Calculated properties

r²SCAN+rVV10 run on melilite-type Ba2Ge2MgO7 finished: shear modulus = 37 GPa, Young's modulus = 97 GPa
HSE06 with spin-orbit coupling run on BeAl2C2 in I-42d finished: calculated band gap = 1.40 eV
DFT (r2SCAN) run on AlCMo2 in P-6m2, no. 187 finished: volume = 13.1 Å³ per atom
DFT (r2SCAN) run on Ti4Ir2O in Fd-3m, (100) surface finished: work function = 3.67 eV
r²SCAN+rVV10 run on strontium indium sulfide in I422, no. 97 finished: magnetic moment = 0.00 μB per atom
DFT (r2SCAN) run on NaSiO(OH)3 in R-3 finished: electronic permittivity = 2.29
hybrid DFT (HSE06) run on Ba24PbS56Th7 in Amm2, no. 38 finished: calculated band gap = 0.05 eV
HSE06+D3 run on Cl31CsRe8Se8Te8 in P1, no. 1 finished: magnetic moment = 0.00 μB per atom
r²SCAN+rVV10 run on Ca2Cl5Rb in C2/m, no. 12 finished: bulk modulus = 10 GPa
r²SCAN+rVV10 run on Cs2O3Pb2 in I2_13, no. 199 finished: shear modulus = 10 GPa, Young's modulus = 26 GPa
the study of a defect (r²SCAN+rVV10, against HSE06's band edges, with one trapped carrier's self-interaction removed) run on ordered W0.5Mo0.5S2 in P-6m2, no. 187, H_i finished: defect's formation energy in mid-gap, under the growth that favours it = 2.06 eV
r²SCAN+rVV10 run on MnSe6Ta3 in P6_322, no. 182 finished: density = 8.69 g/cm³, energy above competing phases = -7 meV/atom, cohesive energy = 5.43 eV/atom, states at Fermi level = 0.31 per eV per atom
hybrid DFT (HSE06) run on BiKO6PbTe in P2, no. 3 finished: calculated band gap = 2.55 eV
RPBE run on Sc2GeN in P63/mmc, (10-10) surface (remark: on (10−10), next to Ge and Sc) finished: barrier to splitting adsorbed N2 in RPBE = 2.25 eV, barrier to splitting gaseous N2 in RPBE = 1.95 eV, energy of N2's fragments side by side in RPBE = -0.22 eV, transition-state energy for splitting N2 in RPBE = 1.95 eV
r²SCAN+rVV10 run on Hf3O16PbSi4 in P-4m2, no. 115 finished: magnetic moment = 0.00 μB per atom
r²SCANh run on Cu5InSe8Si2 in P1, no. 1 finished: calculated band gap = 0.44 eV